NiPd8Ga2 in C2/m by r2SCAN meta-GGA → mean Bader atomic volume of nickel 11.7 Å3, mean Bader atomic volume of palladium 15.7 Å3, mean Bader atomic volume of gallium 11.1 Å3
BaAu2ZnSn in I-4m2 by r2SCAN meta-GGA → V_zz(Au) 20.0 ×10²¹ V/m², Au-site field-gradient asymmetry parameter 0.14
VSeI in I-4m2 by r²SCAN + spin-orbit coupling → anisotropy constant K -1.15 MJ/m³, magnetic anisotropy energy (MAE) -0.56 meV per magnetic atom
Ag2SiTe3 in Cc by r²SCAN+rVV10 → Te rms displacement from equilibrium along a, ⟨u_a²⟩^(1/2), at 298 K 0.147 Å, root mean square displacement (RMSD) of Te along the crystallographic b axis at 298 K 0.139 Å, root-mean-square displacement of tellurium along the c axis at 298 K 0.157 Å
Hf4MnIr3 in I4/mmm by r2SCAN meta-GGA → V_zz(Hf) 5.52 ×10²¹ V/m², V_zz(Mn) -0.02 ×10²¹ V/m²
Tl2BiU3O12 in R-3m by r²SCAN shifted to the HSE06 gap → direct-transition absorption coefficient α(589 nm) 9.8 per μm
Mn3Co2RhAs3 in Amm2 by r²SCAN + spin-orbit coupling → anisotropy constant K 0.29 MJ/m³, magnetic anisotropy energy (MAE) 0.046 meV per magnetic atom, anisotropy field B_a 0.81 T, magnetic hardness parameter κ 0.67, BH_max limit 166 kJ/m³
BiMgVO5 in P21/c, Mo_{V}, in the growth environment that most promotes this defect by r²SCAN with HSE06 band edges (remark: further charges may be stable) → defect formation energy E^f for a mid-gap Fermi level -0.24 eV
CdCoTeO6 in P-31c by r²SCAN+U shifted to the HSE06 gap → real part of the refractive index at 589 nm with the electric field perpendicular to c 2.57, refractive index n in the crystallographic c direction at λ = 589 nm 2.26
Cr5Ga in Cmmm by r²SCAN + spin-orbit coupling → anisotropy constant K 0.043 MJ/m³, magnetic anisotropy energy (MAE) 0.0043 meV per magnetic atom, anisotropy field B_a 0.25 T, magnetic hardness parameter κ 0.54, BH_max limit 37 kJ/m³
barium tungstate-II, Pm_{Ba}, at (0.5, 0.56, 0.85), Wyckoff 4e, for the growth condition that minimizes the defect's E_f by r²SCAN with HSE06 band edges (remark: further charges may be stable) → defect formation energy E^f for a mid-gap Fermi level -0.61 eV
Mn3In2O8 in P-1 by r²SCAN+U → formation energy -1.90 eV atom⁻¹